Computed values

With DFT-PBE, we obtain for γ′-Fe4C in Pm-3m (+2.4% [110] uniaxial strain, lateral dimensions fixed) a density of states within about 0.2 eV of the Fermi energy of 1.080 states/eV per atom, a DOS spin polarization near E_F of -61.48 %, a highest spin moment of any atom of 2.809 Bohr magnetons and a σ_uniaxial (tensile > 0) of 5.928 GPa.
Calculations on MoWO5 in I4mm with PW91 yield a density of states within about 0.2 eV of the Fermi energy of 0.406 states/eV per atom.
Calculations on BaCd2S3 in Cmmm with AM05 yield a density of states within about 0.2 eV of the Fermi energy of 0.086 states/eV per atom.
Calculations on Li2FeTe2 in P-4m2 (-1% (001) biaxial strain) with DFT-PBEsol (remark: not the ground state) yield a density of states within about 0.2 eV of the Fermi energy of 0.900 states/eV per atom, a DOS spin polarization near E_F of -81.28 %, a highest spin moment of any atom of 3.198 Bohr magnetons, a ΔE vs. the undeformed cell of 0.679 meV atom⁻¹ and a mean in-plane normal stress in the tension-positive convention of -0.405 GPa.
With DFT-PBE, we obtain for Ga3AlAs2Bi2 in Pm (+2% biaxial strain in the (001) plane) a density of states within about 0.2 eV of the Fermi energy of 0.087 states/eV per atom, a ΔE vs. the undeformed cell of 6.658 meV atom⁻¹ and a mean in-plane normal stress in the tension-positive convention of 1.875 GPa.
With DFT-PBEsol, we obtain for Cr3Fe3Ge2 in Amm2 a density of states within about 0.2 eV of the Fermi energy of 0.923 states/eV per atom, a DOS spin polarization near E_F of 0.84 % and a highest spin moment of any atom of 1.955 Bohr magnetons.
Calculations on Ni3Pd in Fm-3m with DFT-PBEsol yield a density of states within about 0.2 eV of the Fermi energy of 1.582 states/eV per atom, a mean carrier speed at the Fermi energy of 2.260 10⁵ m/s, a DOS spin polarization near E_F of -58.18 % and a highest spin moment of any atom of 0.619 Bohr magnetons.
With DFT-PBEsol, we obtain for Cd4MnSe5 in R3m (at 2 GPa) a density of states within about 0.2 eV of the Fermi energy of 0.011 states/eV per atom and a highest spin moment of any atom of 4.261 Bohr magnetons.